Computed values

Task: estimate the r2SCAN molecular dynamics result for the recoil ejection of HfF from the surface of initially clean a-HfO2 carrying 0.8 HF per square nanometre (single-trajectory MD, 27.29 eV recoil of the whole HfF group along the outward surface normal, 5 Hf-O bonds to the surface, Hf 2.00 Å below the highest atom, 1.19 nm² cell, 0 K, departing fragment including ligands taken along by the kicked atoms and excluding any that broke off) (remark: a learned potential made the glass).
Answer: F_max, restoring force on the departing fragment 8.26 eV/Å and Δz of the departing fragment at the maximum restoring force 1.88 Å